Simulation summary

[DFT-r2SCAN] orthorhombic Ba2BiInSe5(112) [Cmc21]: surface energy γ = 0.50 J/m²
[r²SCAN with the gap of HSE06, with independent particles] rhombohedral InIrO6Sr3 [R-3c]: film extinction coefficient at 248 nm = 0.30, refractive index n of the film at 248 nm = 2.37
[DFT-r2SCAN] rock-salt lead telluride(100): surface energy γ = 0.23 J/m²
[r²SCAN+rVV10] monoclinic CsCu3Se4Ti [P21/m]: r2SCAN Boltzmann-transport lattice thermal conductivity κl along the best-conducting direction at 300 K = 1.02 W m-1 K-1
[Boltzmann equation in r²SCAN+U] trigonal manganese dioxide [P-31m]: κC/(κP + κC) at T = 300 K (r2SCAN+U phonon BTE) = 0.78 %, mean phonon Γ/ω at 300 K (r2SCAN+U BTE) = 0.59 %
[DFT-HSE06] CrVO4-type vanadium(III) phosphate: MFP below which phonons contribute 50% of κ_lat at 300 K (HSE06, BTE) = 47.8 nm, fractional four-phonon scattering rate Γ4/Γ_tot of heat-carrying phonons at 300 K from the HSE06 Boltzmann transport equation (BTE) = 3.1 %, κL/κL,bulk for a grain size of 50 nm (HSE06, 300 K) = 48 %
[DFT-r2SCAN] monoclinic GeMnRu [C2/m]: ΔHf = -0.26 eV/atom
[DFT-r2SCAN] monoclinic K3MnO3 [P21/c]: density ρ = 2.92 g/cm^3, formation energy ΔEcp relative to the most competing phases = -28 meV atom⁻¹, cohesive energy per atom = 3.76 eV/atom
[r²SCAN+U] SmMnAlO5 [Pbam] (remark: 4f moments left out): net magnetic moment μ = 0.00 μB per atom
[PBEsol+DMFT at 600 K] monoclinic BiCa3Mn4O12 [Pm], double counting: following, bands: pbesol, kelvin: 600: change in resistivity ρ on lowering the assumed scattering rate from Γ to Γ/10 = 11 %, paramagnetic PF (DMFT, 600 K) = 1.7 μW/(cm K²), paramagnetic DMFT electronic thermal conductivity at 600 K = 2.0 W m-1 K-1
[Boltzmann equation in r²SCAN+U] BiCrO3 [Pnma] (remark: without scattering by spins): lattice thermal conductivity anisotropy κ_max/κ_min at 300 K (r2SCAN+U, BTE) = 1.14, r2SCAN+U BTE phonon thermal conductivity κph in the direction of poorest heat conduction at 300 K = 1.65 W m-1 K-1, κl,avg at T = 300 K from r²SCAN+U = 1.75 W m-1 K-1
[G₀W₀@PBEsol] KBaTa2O6 [Fm-3m], start: PBEsol: Fermi-level renormalisation factor Z from one-shot GW on PBEsol = 0.661, quasiparticle band narrowing at the Fermi energy (G₀W₀ on top of PBEsol) = 8 %, G0W0 occupied bandwidth (PBEsol starting point) = 0.71 eV
[r²SCAN+U] monoclinic chromium potassium sulfate [C2/m]: wavenumber of the most intense infrared absorption band = 998 cm⁻¹, IR intensity of the strongest mode = 3023 km/mol per formula unit, volume-normalized sum of all IR mode intensities = 57.00 km/mol per Å³, fraction of the total IR intensity in the strongest line = 33 %, frequency of the highest optical mode at q = 0 neglecting LO–TO splitting = 1289 cm⁻¹
[DFT-HSE06] orthorhombic lithium metasilicate [Cmc21]: computed band-gap energy = 7.23 eV
[DFT-r2SCAN] monoclinic Cr3La2O12SbSr2(001) [C2/m]: E_vac − E_VBM = 3.52 eV
[DFT-r2SCAN] Th2Cu2Sn [P4/mbm], (110) surface: surface energy γ = 1.27 J/m²
[DFT-r2SCAN] orthorhombic Ge4ScTi(113) [Amm2]: surface energy γ = 1.15 J/m²
[rev-vdW-DF2] rhombohedral potassium nitrate [R3m]: ΔHf = -1.10 eV/atom [experiment: KNO3 (Pnma): formation enthalpy -495 kJ/mol (298 K)]
[DFT-HSE06] hexagonal CuP3Sr2Zn2 [P63/mmc]: lattice thermal conductivity (LTC) along the highest-LTC direction, HSE06-BTE, 300 K = 6.51 W m-1 K-1
[r²SCAN+rVV10] orthorhombic F4RbSc [Cmcm]: average volume per atom = 17.4 Å3/atom
[DFT-HSE06] tetragonal Ag2BeGeSe4 [I-4]: computed smallest direct gap = 1.73 eV, computed band gap with SOC = 1.67 eV
[Meep, on r²SCAN+U with the gap of HSE06] spinel zinc manganite: wire-grid extinction ratio (ER) at λ = 193 nm = 34.4 dB, 193 nm transmittance as a wire-grid polarizer = 26 %
[DFT-r2SCAN] triclinic Ge3Si13(1-10) [P1] (remark: may be polar): surface energy γ = 1.57 J/m²
[DFT-r2SCAN] monoclinic Al3CuY2 [Cm]: maximum magnetic moment on an individual atom = 0.10 μB, μ0M = 0.05 T, Fermi-level spin polarization magnitude = 35 %, energetic preference for ferromagnetism over the lowest-lying alternative ordering = 6 meV per magnetic atom
[DFT-r2SCAN] orthorhombic Au2BaP4 [Fddd]: r2SCAN Boltzmann-transport lattice thermal conductivity κl along the best-conducting direction at 300 K = 4.35 W m-1 K-1
[DFT-r2SCAN] hexagonal DyZn5(0001) [P6/mmm]: surface energy γ = 1.32 J/m²
[r²SCAN+rVV10] rhombohedral BaGa [R-3m]: a-axis plasma frequency = 1.60 eV, plasma energy along the b direction = 1.60 eV, ωp (E ∥ c) = 1.46 eV, maximum plasma frequency over all directions = 1.60 eV
[DFT-r2SCAN] Mg2BN2Br [C2/c], (22-1) surface: surface energy γ = 0.69 J/m²
[G₀W₀@r²SCAN] MgGa2GeN4 [Pmn21]: computed G₀W₀ quasiparticle gap to which the spectrum is aligned = 4.00 eV, computed G₀W₀ gap = 4.00 eV
[AMSET (on r²SCAN's bands)] orthorhombic Ga2S5Sr2 [Pbca]: μn (photodiode) = 7.6 cm²/Vs, μp in the photodiode = 7.5 cm²/Vs
[Boltzmann equation in the hybrid HSE06] tetragonal BeTe4Zn3 [I-42m], temperature: 300: average lattice thermal conductivity at 300 K (HSE06) = 14.14 W m-1 K-1, κL along the lowest-κ direction at 300 K (HSE06, BTE) = 13.32 W m-1 K-1, ratio of maximum to minimum directional lattice thermal conductivity at 300 K from the Boltzmann transport equation with HSE06 = 1.09, average phonon broadening relative to mode frequency at 300 K from the BTE with the HSE06 hybrid functional = 0.66 %, ratio of coherences' conductivity κC to total lattice thermal conductivity at 300 K (Boltzmann equation, HSE06) = 0.68 %
[DFT-r2SCAN] cubic Sm2TeTl(331) [Fm-3m]: surface energy γ = 0.46 J/m²